Simulation summary

| Crystal | Case | Functional | Remark | Result |
|---|---|---|---|---|
| interstitial O atom in the vicinity of the a-HfO₂/a-SiO₂ interface | 6.0 Å inside a-HfO₂ from interface 1, coordinated by 2 O (q = +2) or 3 Hf (q = -2) | HSE | one site in one model; the defect moves or rebonds away from this site; its depth differs with its charge | net spin moment (charge state -2) 0.00 μB; length of the O atom's shortest bond, to Hf (charge state -2) 2.022 Å; intrinsic atomic orbital (IAO) charge of the O atom (charge state -2) -0.73 e |
| homogeneous gas-phase protolytic reaction between SiH(CH₃)₂(OH) and H₂O producing SiH(CH₃)(OH)₂ and CH₄ | - | transition-state theory with Eckart tunneling on r²SCAN-D4//ωB97X-D3(BJ) | the same calculation in ωB97M-V missed its lab check on rates | log10 of the rate constant in cm³ molecule⁻¹ s⁻¹ (100 °C, high-pressure limit) -34.8; log10 of the rate constant in cm³ molecule⁻¹ s⁻¹ (200 °C, high-pressure limit) -30.7; log10 of the rate constant in cm³ molecule⁻¹ s⁻¹ (300 °C, high-pressure limit) -27.9; log10 of the rate constant in cm³ molecule⁻¹ s⁻¹ (400 °C, high-pressure limit) -25.9 |